Task: estimate the rev-vdW-DF2 result for a 6-atom Re cluster on a free monolayer of MoS2, with one top S in 16 missing (lowest form found, unreacted with the surface) (remark: the same calculation in r2SCAN+rVV10 missed its lab check).
Answer: energy per atom relative to the bulk metal 2.45 eV and binding energy per atom against free atoms (positive if bound) 5.63 eV

Task: estimate the harmonic transition-state theory on optB88-vdW//rev-vdW-DF2 result for cleavage of SiH3Cl* into SiH3* + Cl* on a TaSi2(10-12) slab terminated by Si and pre-covered by 7.9 CH3 per nm² (1.53 nm² of surface per periodic cell) (remark: the same calculation in rev-vdW-DF2 missed its lab check on clean surfaces' barriers; the layer has a lower arrangement that the search missed; the barrier may be far too high, as the path may not begin at the reactant's lowest pose; the saddle has no imaginary mode on a rigid slab; the surface itself rearranges; further bonds break past the saddle).
Answer: log10 of the reaction probability per collision from the gas (300 °C, if the layer doesn't block it) -10.7

Q: What does r²SCAN+rVV10 give for the band of the wag of NH2 bonded to Hf and Si (mixed with the skeletal bend at Si bonded to four N; the lower in wavenumber of 2 such; one mode per cell) at the reacting site before the step N-H* + N-Hf(NH2)3* → (N)2Hf(NH2)2* + NH3 (earlier: HfCl4 binds at N-H and loses Cl as HCl, then NH3 replaces the grafted group's Cl with NH2, releasing HCl (three times)) on β-Si3N4(0001) surface terminated with 6.0 NH2 and 6.0 NH per nm² (cell covering 1.5 square nanometres) (remark: less sure, as it couples to atoms that were held)?
A: The share of the named motion in the band is 37 %.

Q: What does PBEsol at r²SCAN's lattice give for the S-Cu pair (S_O–Cu_Zn) in ZnO (charge +2, C1 symmetry, local vibrational mode: the 2nd highest of 3 found about its light atoms, in a phonon gap) (remark: its lab check passed, but had no case like this)?
A: The harmonic wavenumber is 293 cm-1.